Calculated properties

* 3C-SiC, interstitial nickel atom (Ni_i), q = +1, spin S = 1/2: PBEsol (remark: sensitive to a small gap between the defect's levels) Ni–C stretching force constant for the nearest C among the neighbors of Ni and of its initial site 9.6 eV/Å², Ni–C bond-stretching force constant k (2nd–3rd closest C among the neighbours of Ni and of its original site) 9.7 eV/Å², Ni–C stretching force constant for the 4th nearest C among the neighbors of Ni and of its initial site 6.8 eV/Å², Ni–Si stretching force constant for the 2 nearest Si atoms among the neighbors of Ni and of its initial site 6.9 eV/Å², radial force constant for the 3rd shortest Ni–Si contact (counting Si atoms neighbouring Ni or its unrelaxed site) 5.6 eV/Å², Ni–Si bond-stretching force constant (4th to 6th closest Si atoms among the neighbours of Ni and of its original site) 4.3 eV/Å²
* excess boron atom in a-Ti37Al27C36, averaged over structural models, ZPE neglected: RPBE on rescaled r2SCAN geometries (remark: not checked against measurements; a most stable site has a host atom moved to another place, and a lower one may have been missed; a learned potential made the glass) solution energy per solute atom at the energetically preferred site, with respect to α-rhombohedral boron -0.82 eV
* interstitial Ru inside the layer in free-standing monolayer 2H-WSe2: r2SCAN+rVV10 (remark: the same atoms are lower as another defect; not checked against measurements) binding energy of the free neutral atom to the sheet (positive if bound) 1.88 eV
* C-type Y2O3, tin replacing yttrium (SnY), Y site with 6 O ligands, mean bond length 2.28 Å, net spin moment 0 μB when the charge is -1 and 1 μB when it is -2: HSE06 (remark: one charge is never the lowest (negative U); from an extrapolated curve; such barriers missed their lab check, and real ones can be far lower) Marcus barrier height for electron trapping at the defect with charge -1 0.20 eV